Formula & System & Theory & Remark & log10 of the per-collision reaction probability at 100 °C in the high-pressure limit & log10 of the per-collision reaction probability at 200 °C in the high-pressure limit & log10 of the per-collision reaction probability at 300 °C in the high-pressure limit & log10 of the per-collision reaction probability at 400 °C in the high-pressure limit \\
\hline
the gas-phase reaction MoOCl4 + Si(OCH3)(OSiH3)3 → Mo(OSi(OSiH3)3)(CH3O)Cl4 & second reactant: a molecular model of a methoxy group; surface modeled: silica & transition-state theory with Eckart tunneling on ωB97M-V//ωB97X-D3(BJ) (ωB97X-V for some structures) & not checked against measurements & -17.8 & -15.7 & -14.3 & -13.3 \\
the gas-phase protolysis InH2Cl + H2 → InH3 + HCl & - & transition-state theory with Eckart tunneling on ωB97M-V//ωB97X-D3(BJ) & this method missed its lab check on rates & -20.2 & -16.6 & -14.2 & -12.5 \\
gas-phase reaction SiHCl$_{2}$F + HF → SiCl$_{2}$F$_{2}$ + H$_{2}$ & - & transition-state theory with Eckart tunneling on ωB97M-V//ωB97X-D3(BJ) & this method missed its lab check on rates & -22.2 & -18.5 & -16.0 & -14.2 \\
addition channel of the gas-phase VOCl$_{3}$ + Si$_{2}$H$_{6}$ reaction leading to V(SiH$_{3}$O)(SiH$_{3}$)Cl$_{3}$ & - & transition-state theory with Eckart tunneling on ωB97M-V//ωB97X-D3(BJ) & not checked against measurements; may be far slower at low pressure & -21.8 & -18.4 & -16.2 & -14.6 \\
gas-phase ligand-exchange reaction TaH$_{2}$F$_{3}$ + SiH$_{4}$ → TaH$_{3}$F$_{2}$ + SiH$_{3}$F & - & transition-state theory with Eckart tunneling on ωB97M-V//ωB97X-D3(BJ) & not checked against measurements & -12.4 & -10.6 & -9.5 & -8.6 \\
gas-phase ligand-exchange reaction SiH$_{3}$N(CH$_{3}$)$_{2}$ + SnCl$_{4}$ → SiH$_{2}$ClN(CH$_{3}$)$_{2}$ + SnHCl$_{3}$ & - & transition-state theory with Eckart tunneling on ωB97M-V//ωB97X-D3(BJ) & not checked against measurements & -18.1 & -15.5 & -13.8 & -12.6 \\
the gas-phase protolysis Ga(C2H5)I2 + HI → GaI3 + C2H6 & - & transition-state theory with Eckart tunneling on ωB97M-V//ωB97X-D3(BJ) & this method missed its lab check on rates & -11.8 & -10.3 & -9.3 & -8.6 \\
the gas-phase oxidative addition Ir(hfac)(CO)2 + HI → IrH(hfac)I(CO)2 & hfac: hexafluoroacetylacetonate & transition-state theory with Eckart tunneling on ωB97M-V//ωB97X-D3(BJ) & this method missed its lab check on rates; may be far slower at low pressure & -9.0 & -8.0 & -7.4 & -6.9 \\
the gas-phase ligand exchange Ti(CH3)Cl3 + AlCl3 → TiCl4 + Al(CH3)Cl2 & - & transition-state theory with Eckart tunneling on ωB97M-V//ωB97X-D3(BJ) & not checked against measurements; overstated, as the saddle lies below the reactants & -5.7 & -5.7 & -5.7 & -5.7 \\
gas-phase reaction PtF$_{6}$ + CH$_{3}$OH → Pt(CH$_{3}$O)F$_{5}$ + HF & - & transition-state theory with Eckart tunneling on ωB97M-V//ωB97X-D3(BJ) & this method missed its lab check on rates; in ωB97M-V at 300 °C it's limited by collisions, so only an upper bound; overstated, as the saddle lies below the reactants; strong spin-orbit coupling is left out & 0.0 & 0.0 & 0.0 & 0.0 \\
gas-phase protonolysis Ti(CH$_{3}$CH(CH$_{3}$)O)4 + HI → Ti(CH$_{3}$CH(CH$_{3}$)O)3I + CH$_{3}$CH(CH$_{3}$)OH & - & transition-state theory with Eckart tunneling on ωB97M-V//ωB97X-D3(BJ) & this method missed its lab check on rates; overstated, as the saddle lies below the reactants; another path may be far faster & -1.1 & -1.8 & -2.3 & -2.6 \\
the gas-phase protolysis MgCp2 + HI → MgCpI + CpH & - & transition-state theory with Eckart tunneling on ωB97M-V//ωB97X-D3(BJ) & this method missed its lab check on rates & -8.6 & -7.5 & -6.7 & -6.2 \\
the gas-phase protolysis Ir(CH2CHCHCH2)Cp + CH3OH → Ir(CH2CHCHCH2)(CH3O) + CpH & - & transition-state theory with Eckart tunneling on ωB97M-V//ωB97X-D3(BJ) & this method missed its lab check on rates & -25.8 & -21.4 & -18.5 & -16.5 \\
the gas-phase protolysis InCp + HCl → InCl + CpH & - & transition-state theory with Eckart tunneling on ωB97M-V//ωB97X-D3(BJ) & this method missed its lab check on rates & -9.5 & -8.2 & -7.4 & -6.8 \\
gas-phase oxidative addition of CH$_{3}$CH$_{2}$I at Ir(hfac)(CO)$_{2}$ to form Ir(C$_{2}$H$_{5}$)(hfac)I(CO)$_{2}$ & hfac: hexafluoroacetylacetonate & transition-state theory with Eckart tunneling on ωB97M-V//ωB97X-D3(BJ) & this method missed its lab check on rates; may be far slower at low pressure; backside and radical paths weren't searched & -26.0 & -21.7 & -19.0 & -17.0 \\